ordered AlP₀.₅As₀.₅ (space group No. 8)
functional: DFT-r2SCAN
avg. NN distance at the Al site (4 neighbors): 2.414 angstrom